SiO$_{2}$ (amorphous, OH coverage 4.1 nm⁻²), reaction O-H* + O-GeMe3* → (O)2GeMe2* + CH4 (later ligand exchange; following O-H* + GeMe4 → O-GeMe3* + CH4; the grafted Ge is bonded to one O of the surface), 1.45 nm² supercell
functional: transition-state theory on HSE06-D3(BJ)//r2SCAN+rVV10
remark: r2SCAN+rVV10 missed its lab check on barriers; one patch of a glass that a learned potential made
log₁₀ k at 100 °C (barrier crossing, k in s⁻¹): -18.0
log₁₀ k at 200 °C (barrier crossing, k in s⁻¹): -11.7
log₁₀ k at 300 °C (barrier crossing, k in s⁻¹): -7.6
log₁₀ k at 400 °C (barrier crossing, k in s⁻¹): -4.7